Simulation summary

HfSn3S7Se [Pm, no. 6], uniaxial strain ∥ [100]: +1% | optB88-vdW | volume: 24.0 Å3/atom
Sn4S7Se [Pm] | HSE06@PBE | theoretical Eg^dir: 1.558 eV
L12 TiZn3 | optB88-vdW | K0: 101 GPa
Li3PS4 [I-42m, no. 121], uniaxial strain ∥ [110]: -1% | HSE06@PBE | theoretical band gap Eg: 4.01 eV